Crystal & Space group & Case & Theory & Remark & Result & observed \\
\hline
Al12NbTaTi2 & Pmmm & neutral Ta on the Ti site, 32-atom cell, from the pure elements & r²SCAN & - & energy of formation 0.2 eV & - \\
Ba4SeS3 & Pm-3m & - & PBE & - & speed of sound (longitudinal, polycrystalline) 4.030 km/s; vt (polycrystal) 2.312 km/s; elastic Debye temperature θD 235.7 K & - \\
Hg4MgTe5 (100) surface & I-4m2 & 9.2 Å film & PBEsol & - & E_surf 0.2 J/m^2 & - \\
Mo3WC4 & Pmm2 & neutral Mo monovacancy (site 1 of 2), 32-atom cell & revPBE & - & DOS within ~0.4 eV of EF 0.318 states/eV per atom & - \\
2H-carborundum (11-20) surface & - & 6.2 Å film, hydrogen-capped & PBE0@PBE & - & computed lowest direct bandgap 5.110 eV & bulk SiC (cubic, F-43m): smallest direct gap 6.0 eV (300 K) \\
Ga2AlIn2ScN6 & Cm & C incorporated on the N sublattice (next to 3 In and 1 Sc), 1 in 18 & r²SCAN & - & total spin magnetic moment of the cell 1 μB; maximum site-projected spin moment 0.364 μB & - \\
Mg3STe2 (11-20) surface & P-3m1 & 10.0 Å film & r2SCAN+D3(BJ) & - & computed Eg 1.0 eV & - \\
MoWO6 & P4mm & vanadium incorporated on the Mo sublattice, 1 in 4 & PBE & - & energy of substitution 0.7 eV & - \\
MoSeTe & P-3m1 & sheet, 2 layers & PBE & - & ionization potential 5.4 eV & - \\
manganic chloride & P3_212 & - & PBE & not the ground state & net magnetization 1.0 μB per atom & - \\
trigonal BaSi2 & P-3m1 & (11-20) surface, 4.1 Å film & PBE & doubtful & DOS within ~0.2 eV of EF 0.469 states/eV per atom & - \\
CsK3IBr3 & Pm-3m & neutral K vacancy, 32-atom cell, from the pure elements & PW91 & doubtful: it includes the strain energy of another functional's geometry & energy of formation 4.4 eV & - \\